Simulation summary

RPBE run on Zr4Ru7Ge6 (Im-3m), (111) surface finished: adsorption energy of atomic nitrogen at the GGA-RPBE level = -0.63 eV
RPBE run on NbW (Cmmm) (remark: −1.61 eV on another face) finished: adsorption energy of atomic nitrogen at the GGA-RPBE level = -1.88 eV
RPBE run on Hf4Co7Ge6 (Im-3m), (211) surface finished: adsorption energy of atomic nitrogen at the GGA-RPBE level = -1.18 eV
RPBE run on ordered Zr0.5Ti0.5N (P4/mmm), (110) surface finished: adsorption energy of atomic nitrogen at the GGA-RPBE level = 0.88 eV
RPBE run on BaCe2O4 (Pnma), (001) surface finished: adsorption energy of atomic nitrogen at the GGA-RPBE level = 1.30 eV
RPBE run on ReGa2 (Fddd), (131) surface finished: adsorption energy of atomic nitrogen at the GGA-RPBE level = -0.22 eV
RPBE run on FeNiAs4 (P2/m), (110) surface finished: adsorption energy of atomic nitrogen at the GGA-RPBE level = 1.36 eV
RPBE run on Ta2RhH2 (I4/mmm), (103) surface finished: adsorption energy of atomic nitrogen at the GGA-RPBE level = -1.67 eV
RPBE run on Ti6In2O (C2/m), (001) surface finished: adsorption energy of atomic nitrogen at the GGA-RPBE level = -2.82 eV
RPBE run on HfCuSi (Pnma), (210) surface finished: adsorption energy of atomic nitrogen at the GGA-RPBE level = -1.29 eV
RPBE run on tetrataenite (FeNi), (101) surface finished: adsorption energy of atomic nitrogen at the GGA-RPBE level = -0.17 eV
RPBE run on Ti4CN3 (R-3m), (01-18) surface finished: adsorption energy of atomic nitrogen at the GGA-RPBE level = 0.19 eV
RPBE run on ScGa2 (Cmmm), (010) surface finished: adsorption energy of atomic nitrogen at the GGA-RPBE level = -0.63 eV
RPBE run on La4Pb3 (I-43d), (310) surface finished: adsorption energy of atomic nitrogen at the GGA-RPBE level = -2.23 eV
RPBE run on CeIrZn2 (Cmcm), (010) surface finished: adsorption energy of atomic nitrogen at the GGA-RPBE level = -1.20 eV
RPBE run on Nb4SiC3 MAX phase, (0001) surface, slab: large finished: adsorption energy of atomic nitrogen at the GGA-RPBE level = -1.59 eV